First-principles data

Co3Pt2Cu3 in P4mm, (001) biaxial strain, ε = -1% / DFT-PBEsol / volume 12.0 Å^3/atom
Zr3Fe4Sb2 in P-62m, ε_[11-20] = +4.5%, uniaxial / DFT-PBEsol / volume 16.6 Å^3/atom
TiGeSiO6 in P2, (001) biaxial strain, ε = -3% / MACE-MPA-0 (machine-learned potential) / volume 16.5 Å^3/atom
Pd3Zn in R-3m / DFT (LDA) / DOS near EF (about ±0.2 eV) 0.768 states/eV per atom / mean carrier speed at the Fermi energy 4.108 10⁵ m/s
SnMoO5 in Amm2, under 15 GPa / DFT (LDA) (remark: doubtful) / DOS near EF (about ±0.2 eV) 0.166 states/eV per atom
Pt4Ni4Ge3Sn5 in Pm / RPBE / DOS near EF (about ±0.4 eV) 0.438 states/eV per atom
Co8GeN in P-42m / DFT-PBEsol (remark: doubtful) / total magnetic moment per atom 0.80 Bohr magnetons per atom
NaP2BiSe6 in P21 / DFT-PBE / calculated energy gap 1.69 eV
RuSi2 in Fm-3m, constrained to the CoSi2 lattice / DFT-PBE / total DOS at the Fermi energy 0.694 states/eV per atom
Ge2HfSnO6 in P4/m / MACE-MPA-0 (machine-learned potential) / bulk modulus 158 GPa
Ni5Te8 in P-3m1, (11-20) biaxial strain, ε = +1.6% / DFT-PBEsol / DOS near EF (about ±0.4 eV) 0.621 states/eV per atom
CdF2 (cadmium(II) fluoride), sheet, uniaxial Δa/a0 = +0.8%, with a the shortest lattice vector / PET-OMat-S (machine-learned potential) / lowest zone-center optical phonon frequency (negative if imaginary) 232.3 cm⁻¹
LiFe3O2F6 in P21/c / DFT (r2SCAN) / total magnetic moment per atom 0.00 Bohr magnetons per atom
AlBSb2, sheet / DFT-PBEsol / lattice parameter a 3.979 Å / b-axis lattice constant 7.166 Å / average nearest-neighbor distance ⟨dNN⟩ 2.250 Å / thickness between the outermost atoms 0.000 Å
Sn4Ge9C3 in P3m1 / PET-OMAD-S (machine-learned potential) / bulk modulus 73 GPa
SnZn6SeTe6 in Cm / DFT-PBE (remark: doubtful) / average electron effective mass 0.36 mₑ
NaAg4Br5 in C2/m / DFT-PBE / calculated smallest valence-to-conduction band gap at the same k-point 1.235 eV
Sn3N4 (tin(IV) nitride) in P31c / optB88-vdW / average electron effective mass 0.12 mₑ
InNaO in P4/mmm, (001) plane strained biaxially by +1%, remaining dimensions unchanged / DFT-PBE / calculated energy gap 0.00 eV
PbZn2PSb in P4mm, under 4 GPa / DFT (r2SCAN) / change in cell volume -7.653 %
AgBSe2 in I-42d, at 1.5 GPa / DFT-PBEsol / lattice parameter a 5.660 Å / c-axis lattice parameter 9.140 Å / mass per unit volume 6.275 g cm⁻³ / average nearest-neighbor distance ⟨dNN⟩ 2.199 Å / mean bond length between the B site and its 4 nearest neighbours 2.069 Å
FeAu2SiS4, sheet / DFT (r2SCAN) / largest single-site spin moment (m_max) 3.288 μB
Cu4TiS4 in I-42m, under 5 GPa / mBJ / calculated smallest valence-to-conduction band gap at the same k-point 1.908 eV
Li4Cu2GeSb in P-4m2 / DFT-PBE / volume 14.5 Å^3/atom